Crystal, Space group, Functional, Average electron effective mass [mₑ]
WMo3S8, Cmcm, rev-vdW-DF2, 0.69